Crystal  Theory  Remark  E_th (thermochemical, 0 K) [eV]
the gas-phase dissociative electron attachment e⁻ + TiCp(OMe)2 → TiCp(OMe) + OCH3⁻  r2SCAN-D4//ωB97X-D3(BJ)  not checked against measurements  2.99
gas-phase reaction e + Ni(CO)₂(N₂) → CO⁺ + Ni(CO)(N₂) + 2e  r2SCAN-D4//ωB97X-D3(BJ)  not checked against measurements  15.53
electron-impact dissociative attachment of SbFBr gas forming SbBr and F⁻  PBE0-D3(BJ)//ωB97X-D3(BJ)  not checked against measurements  0.99
gas-phase dissociative ionization e⁻ + InMePh → InPh⁺ + CH3 + 2 e⁻  r2SCAN-D4//ωB97X-D3(BJ)  not checked against measurements  8.18